First-principles data

In-Ga-O in the amorphous phase (In:Ga at. ratio 1:2), O atom (bonded to 1 In and 2 Ga; 1.67 Å from the defect) at interstitial H (charge -1; as a hydroxyl; nearest metals Ga at 2.4 Å, In at 2.6 Å, Ga at 2.7 Å, Ga at 2.8 Å and Ga at 3.1 Å) / DFT (r2SCAN) (remark: such values missed their lab check; a learned potential made the glass; metals trap two of the electrons, and in HSE06 such forms are almost never as stable as charge +1; includes a lasting rearrangement of the glass) / C_Q(¹⁷O): -3.87 MHz / quadrupolar asymmetry parameter η_Q: 0.32
In-Ga-O in the amorphous phase (In:Ga at. ratio 1:5), O atom (bonded to 2 Ga at 1.81 to 1.82 Å), quenched structure 8, no defects / DFT (r2SCAN) (remark: such values missed their lab check; a learned potential made the glass; the sign means little, as η is near 1) / C_Q(¹⁷O): -5.01 MHz / quadrupolar asymmetry parameter η_Q: 0.93
In-Zn-O in the amorphous phase (In:Zn at. ratio 1:3), O atom (bonded to 2 In and 2 Zn at 2.02 to 2.24 Å), quenched structure 6, no defects / DFT (r2SCAN) (remark: such values missed their lab check; a learned potential made the glass) / C_Q(¹⁷O): 1.96 MHz / quadrupolar asymmetry parameter η_Q: 0.72
amorphous multicomponent oxide with In, Ga and Zn cations in a mole ratio of 2:1:3, O atom (bonded to 4 Zn at 1.88 to 1.99 Å), quenched structure 6, no defects / HSE06 on r2SCAN geometries (remark: such values missed their lab check; a learned potential made the glass) / C_Q(¹⁷O): 1.54 MHz
amorphous Ga2O3, O atom (bonded to 3 Ga; 3.76 Å from the defect) at an O vacancy holding two H (charge +2; as one H on metal and a hydroxyl; the missing O was bonded to 3 Ga; nearest metals Ga at 1.7 Å, Ga at 2.1 Å, Ga at 2.9 Å, Ga at 3.3 Å and Ga at 3.4 Å) / DFT (r2SCAN) (remark: such values missed their lab check; a learned potential made the glass) / C_Q(¹⁷O): 4.65 MHz / quadrupolar asymmetry parameter η_Q: 0.50
low-density amorphous InGaZnO4 (5.24 g/cm³), O atom (bonded to 2 In and 1 Zn; to 1 In and 2 Zn without the defect; 2.77 Å from the defect) at an O vacancy with one H 3.7 Å away (charge -1; as H on metal; the missing O was bonded to 1 In and 2 Zn; the metals nearest to the vacant site are In at 1.7 Å, Zn at 1.8 Å, Zn at 1.9 Å, Zn at 2.5 Å and Zn at 3.2 Å) / HSE06 on r2SCAN geometries (remark: such values missed their lab check; a learned potential made the glass; metals trap two of the electrons, and in HSE06 such forms are almost never as stable as charge +1) / C_Q(¹⁷O): 6.26 MHz
In-Zn-O in the amorphous phase (In:Zn at. ratio 2:1), O atom (bonded to 3 In and 1 Zn at 2.10 to 2.20 Å), quenched structure 6, no defects / DFT (r2SCAN) (remark: such values missed their lab check; a learned potential made the glass) / C_Q(¹⁷O): -2.14 MHz / quadrupolar asymmetry parameter η_Q: 0.47
amorphous In-Ga oxide (In:Ga = 2:1), O atom (bonded to 4 In; 3.41 Å from the defect) at an O vacancy (charge +2; the missing O was bonded to 2 In and 1 Ga; nearest metals In at 2.0 Å, In at 2.1 Å, Ga at 2.4 Å, In at 2.9 Å and Ga at 3.4 Å) / LAK on r2SCAN geometries (remark: such values missed their lab check; a learned potential made the glass; includes a lasting rearrangement of the glass) / C_Q(¹⁷O): -3.05 MHz
amorphous multicomponent oxide with In, Ga and Zn cations in a mole ratio of 5:1:3, O atom (bonded to 3 In and 1 Zn at 1.99 to 2.35 Å), quenched structure 6, no defects / DFT (r2SCAN) (remark: such values missed their lab check; a learned potential made the glass) / C_Q(¹⁷O): 2.97 MHz / quadrupolar asymmetry parameter η_Q: 0.49
Ga-Zn-O in the amorphous phase (Ga:Zn at. ratio 1:2), O atom (bonded to 1 Ga and 3 Zn at 1.93 to 2.04 Å), quenched structure 6, no defects / DFT (r2SCAN) (remark: such values missed their lab check; a learned potential made the glass) / C_Q(¹⁷O): 1.37 MHz / quadrupolar asymmetry parameter η_Q: 0.73
amorphous Ga-Zn oxide (Ga:Zn = 2:1), O atom (bonded to 2 Ga and 1 Zn; 3.30 Å from the defect) at an O vacancy (charge 0; the missing O was bonded to 2 Ga and 2 Zn; nearest metals Zn at 2.1 Å, Ga at 2.2 Å, Ga at 2.2 Å, Zn at 2.3 Å and Ga at 3.5 Å) / DFT (r2SCAN) (remark: such values missed their lab check; a learned potential made the glass) / C_Q(¹⁷O): 4.68 MHz / quadrupolar asymmetry parameter η_Q: 0.21
amorphous multicomponent oxide with In, Ga and Zn cations in a mole ratio of 1:4:1, O atom (bonded to 1 In and 2 Ga; 3.43 Å from the defect) at an O vacancy (charge +2; the missing O was bonded to 1 In, 2 Ga and 1 Zn; nearest metals Ga at 1.9 Å, Zn at 2.2 Å, In at 2.3 Å, Ga at 2.4 Å and Ga at 3.5 Å) / HSE06 on r2SCAN geometries (remark: such values missed their lab check; a learned potential made the glass; includes a lasting rearrangement of the glass) / C_Q(¹⁷O): 5.49 MHz
amorphous multicomponent oxide with In, Ga and Zn cations in a mole ratio of 1:3:2, O atom (bonded to 1 In and 3 Ga at 1.89 to 2.21 Å), quenched structure 6, no defects / HSE06 on r2SCAN geometries (remark: such values missed their lab check; a learned potential made the glass; the sign means little, as η is near 1) / C_Q(¹⁷O): 3.66 MHz
amorphous multicomponent oxide with In, Ga and Zn cations in a mole ratio of 1:2:1, O atom (bonded to 1 In, 1 Ga and 2 Zn at 1.93 to 2.28 Å), quenched structure 7, no defects / DFT (r2SCAN) (remark: such values missed their lab check; a learned potential made the glass) / C_Q(¹⁷O): 3.47 MHz / quadrupolar asymmetry parameter η_Q: 0.16
In-Zn-O in the amorphous phase (In:Zn at. ratio 1:1), O atom (bonded to 2 In and 2 Zn at 1.90 to 2.21 Å), quenched structure 5, no defects / DFT (r2SCAN) (remark: such values missed their lab check; a learned potential made the glass) / C_Q(¹⁷O): -1.31 MHz / quadrupolar asymmetry parameter η_Q: 0.63
amorphous multicomponent oxide with In, Ga and Zn cations in a mole ratio of 3:2:1, O atom (bonded to 4 In; 3.73 Å from the defect) at an O vacancy holding two H (charge 0; as two H on metals; the missing O was bonded to 1 In and 2 Ga; nearest metals Ga at 2.1 Å, In at 2.1 Å, Ga at 2.4 Å, Ga at 3.2 Å and In at 3.7 Å) / LAK on r2SCAN geometries (remark: such values missed their lab check; a learned potential made the glass; the sign means little, as η is near 1) / C_Q(¹⁷O): -2.52 MHz
Ga-Zn-O in the amorphous phase (Ga:Zn at. ratio 5:1), O atom (bonded to 2 Ga and 1 Zn; 3.49 Å from the defect) at interstitial H (charge -1; as a hydroxyl; nearest metals Zn at 2.5 Å, Ga at 2.5 Å, Ga at 2.6 Å, Ga at 2.6 Å and Ga at 2.8 Å) / LAK on r2SCAN geometries (remark: such values missed their lab check; a learned potential made the glass; metals trap two of the electrons; the sign means little, as η is near 1) / C_Q(¹⁷O): -4.63 MHz
amorphous In-Ga-Zn oxide (In:Ga:Zn = 1:3:6), O atom (bonded to 4 Zn; 2.77 Å from the defect) at an O vacancy with one H 2.9 Å away (charge -1; as H on metal; the missing O was bonded to 1 Ga and 3 Zn; the metals nearest to the vacant site are Zn at 1.7 Å, Ga at 1.7 Å, Zn at 1.7 Å, Zn at 2.6 Å and Zn at 2.9 Å) / DFT (r2SCAN) (remark: such values missed their lab check; a learned potential made the glass; metals trap two of the electrons, and in HSE06 such forms are almost never as stable as charge +1) / C_Q(¹⁷O): -2.68 MHz / quadrupolar asymmetry parameter η_Q: 0.52
amorphous In-Ga-Zn oxide (In:Ga:Zn = 4:1:1), O atom (bonded to 3 In; 2.75 Å from the defect) at an O vacancy (charge +2; the missing O was bonded to 3 In; nearest metals In at 2.3 Å, In at 2.4 Å, In at 2.8 Å, In at 3.6 Å and In at 3.6 Å) / HSE06 on r2SCAN geometries (remark: such values missed their lab check; a learned potential made the glass; includes a lasting rearrangement of the glass) / C_Q(¹⁷O): 4.79 MHz
amorphous multicomponent oxide with In, Ga and Zn cations in a mole ratio of 3:1:1, O atom (bonded to 3 In and 1 Zn; 2.66 Å from the defect) at an O vacancy holding one H (charge +1; as H on metal; the missing O was bonded to 4 In; nearest metals In at 2.1 Å, In at 2.3 Å, In at 2.3 Å, In at 2.5 Å and In at 3.1 Å) / DFT (r2SCAN) (remark: such values missed their lab check; a learned potential made the glass) / C_Q(¹⁷O): -1.23 MHz / quadrupolar asymmetry parameter η_Q: 0.17
amorphous In-Ga-Zn oxide (In:Ga:Zn = 2:3:1), O atom (bonded to 2 In and 1 Ga at 1.79 to 2.19 Å), defect-free, quenched sample 7 / HSE06 on r2SCAN geometries (remark: such values missed their lab check; a learned potential made the glass) / C_Q(¹⁷O): 6.45 MHz
In-Ga-O in the amorphous phase (In:Ga at. ratio 1:1), O atom (bonded to 3 In and 1 Ga at 1.89 to 2.30 Å), quenched structure 5, no defects / DFT (r2SCAN) (remark: such values missed their lab check; a learned potential made the glass) / C_Q(¹⁷O): 2.30 MHz / quadrupolar asymmetry parameter η_Q: 0.25
amorphous In-Ga-Zn oxide (In:Ga:Zn = 2:1:1), O atom (bonded to 3 In; to 4 In without the defect; 3.04 Å from the defect) at an O vacancy with one H 3.4 Å away (charge -1; as H on metal; the missing O was bonded to 3 In and 1 Zn; the metals nearest to the vacant site are Ga at 1.6 Å, In at 1.7 Å, In at 2.4 Å, Zn at 3.0 Å and In at 3.6 Å) / HSE06 on r2SCAN geometries (remark: such values missed their lab check; a learned potential made the glass; metals trap two of the electrons, and in HSE06 such forms are almost never as stable as charge +1) / C_Q(¹⁷O): -5.62 MHz
amorphous multicomponent oxide with In, Ga and Zn cations in a mole ratio of 1:1:2, O atom (bonded to 2 In and 1 Zn; to 3 In and 1 Zn without the defect; 2.65 Å from the defect) at two interstitial H from a split H2 (charge 0; as one H on metal and a hydroxyl; the metals nearest to either H are Zn at 1.6 Å, Zn at 2.5 Å, In at 2.6 Å, In at 2.6 Å and In at 2.8 Å) / LAK on r2SCAN geometries (remark: such values missed their lab check; a learned potential made the glass) / C_Q(¹⁷O): 3.86 MHz
amorphous multicomponent oxide with In, Ga and Zn cations in a mole ratio of 10:1:1, O atom (bonded to 1 In, 1 Ga and 1 Zn; 2.85 Å from the defect) at interstitial H (charge -1; as a hydroxyl; nearest metals Ga at 2.5 Å, In at 2.7 Å, In at 2.9 Å, In at 2.9 Å and In at 2.9 Å) / DFT (r2SCAN) (remark: such values missed their lab check; a learned potential made the glass; metals trap two of the electrons, and in HSE06 such forms are almost never as stable as charge +1; the sign means little, as η is near 1) / C_Q(¹⁷O): -4.09 MHz / quadrupolar asymmetry parameter η_Q: 0.96
In-Ga-O in the amorphous phase (In:Ga at. ratio 3:1), O atom (bonded to 1 In and 2 Ga; 3.63 Å from the defect) at interstitial H (charge -1; as a hydroxyl; nearest metals Ga at 2.3 Å, Ga at 2.4 Å, In at 2.8 Å, In at 3.0 Å and In at 3.1 Å) / HSE06 on r2SCAN geometries (remark: such values missed their lab check; a learned potential made the glass; it may ionize in a larger cell; metals trap two of the electrons, and in HSE06 such forms are almost never as stable as charge +1) / C_Q(¹⁷O): 5.47 MHz
amorphous multicomponent oxide with In, Ga and Zn cations in a mole ratio of 5:1:6, O atom (bonded to 2 In, 1 Ga and 1 Zn at 1.85 to 2.28 Å), quenched structure 7, no defects / DFT (r2SCAN) (remark: such values missed their lab check; a learned potential made the glass) / C_Q(¹⁷O): -1.91 MHz / quadrupolar asymmetry parameter η_Q: 0.52
amorphous multicomponent oxide with In, Ga and Zn cations in a mole ratio of 1:1:4, O atom (bonded to 1 In and 2 Zn; 3.03 Å from the defect) at interstitial H (charge -1; as a hydroxyl; nearest metals Zn at 2.5 Å, Zn at 2.5 Å, In at 2.7 Å, Zn at 2.7 Å and Zn at 2.8 Å) / LAK on r2SCAN geometries (remark: such values missed their lab check; a learned potential made the glass; metals trap two of the electrons, and in HSE06 such forms are almost never as stable as charge +1; includes a lasting rearrangement of the glass) / C_Q(¹⁷O): 3.96 MHz
amorphous Ga-Zn oxide (Ga:Zn = 1:1), O atom (neighbours Ga at 1.81 Å (which has 4 O), Zn at 1.87 Å (4 O), Zn at 2.07 Å (5 O); 2.63 Å from the defect) at an O vacancy (charge +2; the missing O was bonded to 2 Ga and 2 Zn; nearest metals Ga at 2.2 Å, Zn at 2.4 Å, Zn at 2.5 Å, Ga at 2.6 Å and Ga at 3.2 Å) / DFT (r2SCAN) (remark: such values missed their lab check; a learned potential made the glass) / C_Q(¹⁷O): 4.82 MHz / quadrupolar asymmetry parameter η_Q: 0.26
amorphous In2O3, O atom (bonded to 4 In; 3.84 Å from the defect) at interstitial H (charge -1; as a hydroxyl; nearest metals In at 2.5 Å, In at 2.6 Å, In at 2.8 Å, In at 2.9 Å and In at 3.0 Å) / DFT (r2SCAN) (remark: such values missed their lab check; a learned potential made the glass; it may ionize in a larger cell; metals trap two of the electrons, and in HSE06 such forms are almost never as stable as charge +1; includes a lasting rearrangement of the glass) / C_Q(¹⁷O): -1.71 MHz / quadrupolar asymmetry parameter η_Q: 0.47